Simulation summary

formula & symmetry & theory & remark & largest atom-resolved magnetic moment [μ_B] & spontaneous magnetization [T] & abs(P(E$_{F}$)) [%] & lowest energy among non-FM spin configurations, referenced to FM [meV per magnetic atom] \\
\hline
Ru$_{2}$TaSi & Fm-3m, no. 225 & r2SCAN & the magnetic order is undecided & 0.43 & 0.18 & 85 & 0.0 \\